First-principles data

[HSE06 on r²SCAN geometries] a-InGaZnO (In:Ga:Zn = 3:2:1), Zn atom (bonded to 5 O at 1.90 to 2.33 Å), pristine structure from quench run 6 (remark: such values missed their lab check; a learned potential made the glass): ⁶⁷Zn quadrupolar coupling constant C_Q = 23.2 MHz
[r²SCAN+rVV10] Ti solute at the Mo(110)∥BLG coincidence-lattice interface, 1 solute per 1.12 nm², 16:22 surface-cell coincidence, twist 6.2°, graphene strain -0.1% and -2.6% (remark: not checked against measurements; an idealized interface, with no sites tried inside the graphene): free-surface segregation energy of a substitutional solute in molybdenum, segregated to the Mo fracture surface (negative if bound) = -0.17 eV
[TASK] S replacing O near the interface of amorphous SiO2 on a single MoS2 layer, site in the amorphous SiO2 film, 2.5 Å off interface 2, CN = 2 (Si) (remark: one site in one model; shallow levels aren't counted): energetically favored charge state across the whole bandgap of monolayer (ML) MoS2 = 0.00 e
[rev-vdW-DF2] gaseous Ga3(CH2SiMe3)6(N3)3 (CH2SiMe3 has SMILES C[Si](C)(C)[CH2-]), from the crystal with space group P-1, Z = 2 per primitive cell: dipole moment μ = 1.69 D, d_avg(Ga–N) = 2.083 Å, d_avg(Ga–C) = 1.964 Å
[ωB97M-V/SMD//B3LYP-D4] aqueous cleavage of the Si-O bond of Si(CH3)2-O in the ring Si(CH3)2O(SiH2O)3 (a cluster model of a low-k organosilicate) by water (helped by H3PO4), 3 additional explicit water molecules, 1 M etchant, direct pathway without adduct formation (remark: this method missed its lab check): E_el(reactant complex) − E_el(separated reactants) = -37.9 kJ mol⁻¹, electronic energy of the transition state relative to the separated reactants (Si-O forms, Si-O breaks and 2 H transfers) = 45.9 kJ/mol, E_el(product complex) − E_el(separated reactants) = -32.0 kJ mol⁻¹
[CCSD(T)//ωB97X-D3(BJ)] gas-phase dissociative ionization e⁻ + InMe2(tBu) → InMe(tBu) + CH3⁺ + 2 e⁻ (remark: not checked against measurements): reaction threshold energy from thermochemistry at 0 K = 12.45 eV
[r²SCAN+rVV10//rev-vdW-DF2] reaction Al(C2H5)(hfac)* → Al(hfac)* + C2H5* on Al/Cu-terminated η2-CuAl(001) (axes b < c < a), hfac: hexafluoroacetylacetonate (remark: this method puts whole depositions too far uphill): reaction energy with each species adsorbed separately = 0.78 eV
[r²SCAN on HSE06 geometries] α-alumina, Cl at the O position paired with N at the O position, charge state +1, total spin 1/2, approximate point group C1: spin population summed over all Al atoms = 0.03 electrons, spin population summed over all Cl atoms = 0.06 electrons, spin population summed over all N atoms = 0.80 electrons, spin population summed over all O atoms = 0.12 electrons
[harmonic transition-state theory on rev-vdW-DF2] (CH3)2NNH2* → N(CH3)2* + NH2* on CH2CHCH2-precovered Ru(0001) (2.9 CH2CHCH2/nm²), surface cell area 1.02 nm² (remark: this method missed its lab check on clean surfaces' barriers; may be too fast, as any rise to the separated fragments isn't counted): log10(k_1/s⁻¹), forward step, T = 200 °C = 9.2, log10(k_1/s⁻¹), forward step, T = 300 °C = 9.9, log10(k_1/s⁻¹), forward step, T = 400 °C = 10.4
[r²SCAN-D4//ωB97X-D3(BJ)] the gas-phase dissociative ionization e⁻ + Co(acac)(C4H6) → Co(C4H6)⁺ + acac + 2 e⁻, acac: acetylacetonato, ligand: butadiene (remark: not checked against measurements): reaction threshold energy from thermochemistry at 0 K = 11.08 eV
[r²SCAN + T-matrix] cubic MgO (magnesium oxide) (space group No. 225), Se at the O position, charge state q = 0 (remark: not checked against measurements): lowest-lying phonon scattering resonance frequency, phase-shift derived, sharp or broad = 5.2 THz
[r²SCAN+rVV10] amorphous SiO2 with 1.4 free OH per nm², etch step (*O)3Si(OH) + H2O(g) + H2O(g) → (*O)2Si(OH)2 + *OH + H2O(g) (H2O breaking the Si-O back bond, with a second H2O as the proton's relay), at the Si that starts bonded to O at 1.62, O at 1.63, O at 1.65 and O at 1.66 Å, whose 1.66 Å bond breaks, 1.45 nm² cell (remark: not checked against measurements; one patch of a glass that a learned potential made; one site of one small amorphous model; the surface is metastable, as it has a lower form): E(slab with both reactants co-adsorbed) − E(slab) − ΣE(isolated molecules) = -1.44 eV, E_rxn (non-interacting products minus non-interacting reactants) = -1.78 eV, reaction energy before product desorption (relative to isolated reactants) = -2.29 eV, desorption energy of the gas-phase product = 0.51 eV